* Hf4Se, (100) surface slab, film thickness ~8 Å: r2SCAN meta-GGA density of states within about 0.2 eV of the Fermi level 1.130 states/eV per atom
* (100) YTaAl surface [P4/nmm, #129], 6.1 Å thin film: optB86b-vdW density of states within about 0.2 eV of the Fermi level 1.415 states/eV per atom
* (100) TiPdNiAu surface [I-4m2, #119], 9.6 Å thin film: optB86b-vdW density of states within about 0.2 eV of the Fermi level 0.814 states/eV per atom
* In3NSb2 [I-4m2, #119]: HISS+SOC density of states within about 0.2 eV of the Fermi level 0.059 states/eV per atom
* Sc4HfNi5 [P4/mmm, #123]: DFT (PBEsol) density of states within about 0.2 eV of the Fermi level 0.747 states/eV per atom, shear modulus (Hill average) 52.59 GPa, Young's modulus (Hill average) 138.2 GPa, elastic constant C11 192.3 GPa, elastic constant C12 92.08 GPa, elastic constant C13 86.71 GPa
* CaMg3Zn [P21/m], (001) surface, 7.8 Å film: vdW-DF-cx (remark: doubtful) density of states within about 0.2 eV of the Fermi level 0.546 states/eV per atom
* YScPt2 [Fm-3m, #225]: DFT (PBEsol) density of states within about 0.2 eV of the Fermi level 0.614 states/eV per atom, mean Fermi velocity 6.746 10⁵ m/s, shear modulus (Hill average) 25.79 GPa, Young's modulus (Hill average) 72.71 GPa, elastic constant C11 181.1 GPa, elastic constant C12 110.8 GPa
* (10-10) Zr2Ta3Ir surface [P6_3/mmc, #194], 4.8 Å thin film: r2SCAN+SOC density of states within about 0.2 eV of the Fermi level 1.332 states/eV per atom
* Ru3RhAl4 [I4/mmm, #139]: r2SCAN meta-GGA density of states within about 0.2 eV of the Fermi level 0.544 states/eV per atom
* (110) MgHfPtZn surface [F-43m, #216], 9.1 Å thin film: HSE06 hybrid DFT density of states within about 0.2 eV of the Fermi level 0.407 states/eV per atom
* (100) Sc5SiTe4 surface [I4/m, #87], 18.2 Å thin film: r2SCAN+D3(BJ)-ATM density of states within about 0.2 eV of the Fermi level 0.522 states/eV per atom
* (10-10) Hf3Rh2NiGa3 surface [P-62m, #189], 18.4 Å thin film: HSE12s density of states within about 0.2 eV of the Fermi level 0.418 states/eV per atom